Computed values

Compound; System; Theory; Remark; Lowest-energy charge state with the Fermi level at the GaN valence band edge [e]; Thermodynamically stable charge state at EF = E_CBM in GaN [e]
Ga vacancy near the interface of Al2O3 on GaN(0001); 1.6 Å into the GaN from interface 2, the N face, (000-1), of GaN against Al2O3, at a site bonded to 4 N; HISS; "one site in one model; shallow levels aren't counted; the defect moves or rebonds away from this site"; 4; -3
V_N near the SiO2/GaN interface on the polar faces of GaN; 1.3 Å into the GaN from interface 1, the Ga face, (0001), of GaN against SiO2, at a site bonded to 4 Ga; r²SCAN; "one site in one model; shallow levels aren't counted; the defect moves or rebonds away from this site; includes a wider rearrangement of the stack"; 3; 0.00